First-principles data

Formula, System, Functional, Remark, Shift of the vacuum level from the unmodified surface (against the potential deep in the slab) [eV]
"GaN(0001), with NH2 on three in four of the top Ga atoms and NH3 on the rest, after replacing 5.7 NH2 per nm² by Cl", 1.05 nm² cell, HSE06//r2SCAN+rVV10, the polar slab has an unscreened field, 1.35